Calculated properties

Y2SiO5 (space group P21/c) was studied in r2SCAN meta-GGA, where its elastic stiffness constant C11 equals 236 GPa, its elastic stiffness constant C12 equals 119 GPa, its elastic stiffness constant C13 equals 84.8 GPa, its elastic stiffness constant C22 equals 231 GPa, its elastic stiffness constant C23 equals 123 GPa and its elastic stiffness constant C33 equals 244 GPa.
BiHP4O12 (space group P-1) was studied in r2SCAN meta-GGA, where its elastic stiffness constant C45 equals -3.2 GPa, its elastic stiffness constant C46 equals 0.8 GPa and its elastic stiffness constant C56 equals -8.1 GPa.
C6H16Br6N4O4Re (space group P-1) was studied in r2SCAN+rVV10, where its elastic stiffness constant C24 equals -5.2 GPa, its elastic stiffness constant C25 equals -3.4 GPa, its elastic stiffness constant C26 equals -1.7 GPa, its elastic stiffness constant C34 equals 0.7 GPa, its elastic stiffness constant C35 equals 3.0 GPa and its elastic stiffness constant C36 equals 3.4 GPa.
Cu5Zn2Si (space group I4/mmm) was studied in r2SCAN meta-GGA, where its elastic stiffness constant C11 equals 207 GPa, its elastic stiffness constant C12 equals 85.6 GPa, its elastic stiffness constant C13 equals 146 GPa, its elastic stiffness constant C33 equals 161 GPa, its elastic stiffness constant C44 equals 95.9 GPa and its elastic stiffness constant C66 equals 61.4 GPa.
Within r2SCAN+rVV10, C16H8Cl2Cu2N4O2 (space group P-1) is found to have an elastic stiffness constant C44 of 16.5 GPa, an elastic stiffness constant C55 of 10.7 GPa, an elastic stiffness constant C66 of 7.9 GPa, an elastic stiffness constant C14 of 2.3 GPa, an elastic stiffness constant C15 of 1.2 GPa and an elastic stiffness constant C16 of 0.1 GPa.
Fe2VSe4 (space group C2/m) was studied in r2SCAN meta-GGA, where its elastic stiffness constant C46 equals 15.3 GPa.
Within r2SCAN meta-GGA, NiAu4Zn5 (space group P4/mmm) is found to have an elastic stiffness constant C11 of 149 GPa, an elastic stiffness constant C12 of 140 GPa, an elastic stiffness constant C13 of 135 GPa, an elastic stiffness constant C33 of 152 GPa, an elastic stiffness constant C44 of 57.5 GPa and an elastic stiffness constant C66 of 61.2 GPa.
Within r2SCAN meta-GGA, ScTiAl6 (space group P4/mmm) is found to have an elastic stiffness constant C11 of 204 GPa, an elastic stiffness constant C12 of 54.0 GPa, an elastic stiffness constant C13 of 54.3 GPa, an elastic stiffness constant C33 of 203 GPa, an elastic stiffness constant C44 of 79.8 GPa and an elastic stiffness constant C66 of 78.7 GPa.
RhTiF6 (space group P-1) was studied in r2SCAN+U, where its elastic stiffness constant C11 equals 55.6 GPa, its elastic stiffness constant C12 equals -5.3 GPa, its elastic stiffness constant C13 equals 22.9 GPa, its elastic stiffness constant C22 equals 44.8 GPa, its elastic stiffness constant C23 equals 22.8 GPa and its elastic stiffness constant C33 equals 68.5 GPa.
Within r2SCAN meta-GGA, NbPd3Al2 (space group P4/mmm) is found to have an elastic stiffness constant C11 of 247 GPa, an elastic stiffness constant C12 of 135 GPa, an elastic stiffness constant C13 of 168 GPa, an elastic stiffness constant C33 of 220 GPa, an elastic stiffness constant C44 of 107 GPa and an elastic stiffness constant C66 of 72.7 GPa.
Mg2Ru2SnGe (space group P4mm) was studied in r2SCAN meta-GGA, where its elastic stiffness constant C11 equals 164 GPa, its elastic stiffness constant C12 equals 37.6 GPa, its elastic stiffness constant C13 equals 57.0 GPa, its elastic stiffness constant C33 equals 144 GPa, its elastic stiffness constant C44 equals 28.7 GPa and its elastic stiffness constant C66 equals 66.1 GPa.
C8H12O2 (space group P-1) was studied in r2SCAN+rVV10, where its elastic stiffness constant C44 equals 10.5 GPa, its elastic stiffness constant C55 equals 8.7 GPa, its elastic stiffness constant C66 equals 5.6 GPa, its elastic stiffness constant C14 equals -2.7 GPa, its elastic stiffness constant C15 equals 3.5 GPa and its elastic stiffness constant C16 equals 0.1 GPa.
YScS3 (space group Pnma) was studied in r2SCAN meta-GGA, where its elastic stiffness constant C44 equals 22.2 GPa, its elastic stiffness constant C55 equals 49.7 GPa and its elastic stiffness constant C66 equals 48.0 GPa.
Pd3Au2Sn2 (space group C2/m) was studied in r2SCAN meta-GGA, where its elastic stiffness constant C46 equals 7.5 GPa.
LaAu2Al3 (space group C2/m) was studied in r2SCAN meta-GGA, where its elastic stiffness constant C11 equals 184 GPa, its elastic stiffness constant C12 equals 67.5 GPa, its elastic stiffness constant C13 equals 60.6 GPa, its elastic stiffness constant C22 equals 174 GPa, its elastic stiffness constant C23 equals 78.4 GPa and its elastic stiffness constant C33 equals 159 GPa.
Within r2SCAN meta-GGA, Cu5Ag (space group P4/mmm) is found to have an elastic stiffness constant C11 of 214 GPa, an elastic stiffness constant C12 of 95.5 GPa, an elastic stiffness constant C13 of 140 GPa, an elastic stiffness constant C33 of 162 GPa, an elastic stiffness constant C44 of 79.6 GPa and an elastic stiffness constant C66 of 41.8 GPa.
Within r2SCAN meta-GGA, Sc4GaPSe2 (space group P2/m) is found to have an elastic stiffness constant C46 of 19.7 GPa.
Y4IrSeS2 (space group P2/m) was studied in r2SCAN meta-GGA, where its elastic stiffness constant C11 equals 124 GPa, its elastic stiffness constant C12 equals 49.4 GPa, its elastic stiffness constant C13 equals 55.4 GPa, its elastic stiffness constant C22 equals 139 GPa, its elastic stiffness constant C23 equals 56.0 GPa and its elastic stiffness constant C33 equals 120 GPa.
C10H14B2Cl4MnN2O4 (space group P-1) was studied in r2SCAN+rVV10, where its elastic stiffness constant C45 equals 11.8 GPa, its elastic stiffness constant C46 equals -6.1 GPa and its elastic stiffness constant C56 equals -3.1 GPa.
Within r2SCAN+rVV10, C14H28N2O4 (space group P-1) is found to have an elastic stiffness constant C11 of 31.0 GPa, an elastic stiffness constant C12 of 10.7 GPa, an elastic stiffness constant C13 of 11.3 GPa, an elastic stiffness constant C22 of 25.4 GPa, an elastic stiffness constant C23 of 11.6 GPa and an elastic stiffness constant C33 of 22.3 GPa.
vanadium ditelluride (VTe2) (space group C2/m) was studied in r2SCAN+rVV10, where its elastic stiffness constant C11 equals 90.6 GPa, its elastic stiffness constant C12 equals 27.2 GPa, its elastic stiffness constant C13 equals 24.7 GPa, its elastic stiffness constant C22 equals 88.3 GPa, its elastic stiffness constant C23 equals 23.6 GPa and its elastic stiffness constant C33 equals 34.6 GPa.
CaTaB4 (space group P6/mmm) was studied in r2SCAN meta-GGA, where its elastic stiffness constant C11 equals 529 GPa, its elastic stiffness constant C12 equals 51.9 GPa, its elastic stiffness constant C13 equals 67.7 GPa, its elastic stiffness constant C33 equals 381 GPa and its elastic stiffness constant C44 equals 172 GPa.
Within r2SCAN meta-GGA, Ba3Sc2(PO4)4 (space group P21/c) is found to have an elastic stiffness constant C11 of 69.4 GPa, an elastic stiffness constant C12 of 35.9 GPa, an elastic stiffness constant C13 of 41.9 GPa, an elastic stiffness constant C22 of 89.5 GPa, an elastic stiffness constant C23 of 26.3 GPa and an elastic stiffness constant C33 of 181 GPa.
Ca2MnHfO6 (space group P21/c) was studied in r2SCAN+U, where its elastic stiffness constant C44 equals 110 GPa, its elastic stiffness constant C55 equals 94.5 GPa, its elastic stiffness constant C66 equals 122 GPa, its elastic stiffness constant C15 equals 0.6 GPa, its elastic stiffness constant C25 equals 3.0 GPa and its elastic stiffness constant C35 equals -2.6 GPa.
Within r2SCAN meta-GGA, SrCuScSe3 (space group P21/m) is found to have an elastic stiffness constant C11 of 73.9 GPa, an elastic stiffness constant C12 of 32.5 GPa, an elastic stiffness constant C13 of 41.0 GPa, an elastic stiffness constant C22 of 122 GPa, an elastic stiffness constant C23 of 29.5 GPa and an elastic stiffness constant C33 of 95.1 GPa.
Within r2SCAN+rVV10, Li2In2GeSe6 (space group Cc) is found to have an elastic stiffness constant C46 of -1.4 GPa.
Sc4Bi2PSe (space group P2/m) was studied in r2SCAN meta-GGA, where its elastic stiffness constant C46 equals 14.0 GPa.
Nb3Co6Si2 (space group Im-3m) was studied in r2SCAN meta-GGA, where its elastic stiffness constant C11 equals 333 GPa, its elastic stiffness constant C12 equals 140 GPa and its elastic stiffness constant C44 equals 162 GPa.
Within r2SCAN meta-GGA, AgAu4Zn (space group C2/m) is found to have an elastic stiffness constant C44 of 14.9 GPa, an elastic stiffness constant C55 of 16.0 GPa, an elastic stiffness constant C66 of 26.7 GPa, an elastic stiffness constant C15 of 8.9 GPa, an elastic stiffness constant C25 of -7.6 GPa and an elastic stiffness constant C35 of -3.2 GPa.
Within r2SCAN meta-GGA, Ca2NiAl4Sn2 (space group I4/mmm) is found to have an elastic stiffness constant C11 of 130 GPa, an elastic stiffness constant C12 of 34.4 GPa, an elastic stiffness constant C13 of 33.4 GPa, an elastic stiffness constant C33 of 115 GPa, an elastic stiffness constant C44 of 32.6 GPa and an elastic stiffness constant C66 of 50.6 GPa.
Hf5Si4 (space group P41212) was studied in r2SCAN meta-GGA, where its elastic stiffness constant C11 equals 287 GPa, its elastic stiffness constant C12 equals 90.3 GPa, its elastic stiffness constant C13 equals 88.0 GPa, its elastic stiffness constant C33 equals 273 GPa, its elastic stiffness constant C44 equals 87.2 GPa and its elastic stiffness constant C66 equals 109 GPa.
Within r2SCAN meta-GGA, AgPd(SO4)2 (space group P-1) is found to have an elastic stiffness constant C45 of 2.2 GPa, an elastic stiffness constant C46 of 1.4 GPa and an elastic stiffness constant C56 of 6.2 GPa.